We ran DFT-r2SCAN on Cs2Mo4O13 (cesium tetramolybdate) in P-1 and found that its hole mass (at 13° from b) is 28 m_e.

We ran DFT-r2SCAN on SrCu2F8 (strontium copper fluoride) in I422 and found that its hole mass (in the ab plane) is 5.9 m_e.

We ran r2SCAN+rVV10 on HgZn3Se4 in Pmn21 and found that its hole mass (along a) is 0.57 m_e, its hole mass (along b) is 0.93 m_e and its hole mass (along c) is 1.4 m_e.

When C3H10ClNO3 in P212121 is calculated with r2SCAN+rVV10, the hole mass (along c) is 4.7 m_e and the hole mass (along a) is 11 m_e.

We ran r2SCAN+U on TlMnO3 (thallium manganese oxide) in C2/c and found that its hole mass (at 2° from c) is 1.0 m_e, its hole mass (along b) is 1.9 m_e and its hole mass (at 2° from the normal to the bc plane) is 4.0 m_e.

When CsInTe2 (cesium indium telluride) in C2/c is calculated with r2SCAN+rVV10, the hole mass (along a) is 0.67 m_e, the hole mass (along b) is 0.67 m_e and the hole mass (normal to the ab plane) is 31 m_e.

We ran r2SCAN+rVV10 on C8H5ClN2O2 in P21/c and found that its hole mass (along b) is 13 m_e and its hole mass (along a) is 20 m_e.

When Ag2SiS3 in C2/c is calculated with DFT-r2SCAN, the hole mass (at 5° from the normal to the ab plane) is 0.81 m_e, the hole mass (along b) is 1.4 m_e and the hole mass (at 5° from a) is 3.6 m_e.

When Ac2Mn2O3Se2 in I4/mmm is calculated with DFT-r2SCAN, the hole mass (in the ab plane) is 1.7 m_e.

We ran DFT-r2SCAN on AuSiP in R3m and found that its hole mass (in the ab plane) is 2.4 m_e and its hole mass (along c) is 0.095 m_e.

We ran r2SCAN+U on Sr2LaV3O9 (strontium lanthanum vanadium oxide) in C2/m and found that its hole mass (along a) is 0.98 m_e and its hole mass (along b) is 2.6 m_e.

We ran DFT-r2SCAN on BiPtF7 (bismuth platinum fluoride) in P2_1/c and found that its hole mass (along b) is 7.1 m_e, its hole mass (at 13° from the normal to the ab plane) is 11 m_e and its hole mass (at 13° from a) is 18 m_e.

We ran DFT-r2SCAN on SrScNpO6 (strontium scandium neptunium oxide) in P-31c and found that its hole mass (in the ab plane) is 4.1 m_e and its hole mass (along c) is 4.0 m_e.

We ran DFT-r2SCAN on ScVO4 in P21/c and found that its hole mass (at 2° from c) is 1.7 m_e, its hole mass (along b) is 1.9 m_e and its hole mass (at 2° from the normal to the bc plane) is 4.7 m_e.

We ran r2SCAN+rVV10 on CsZnAlAs2 in Cmme and found that its hole mass (along a) is 0.32 m_e, its hole mass (along c) is 2.2 m_e and its hole mass (along b) is 3.8 m_e.

We ran r2SCAN+rVV10 on Ca3Bi2 (calcium bismuthide) in R-3c and found that its hole mass (in the ab plane) is 7.5 m_e and its hole mass (along c) is 0.25 m_e.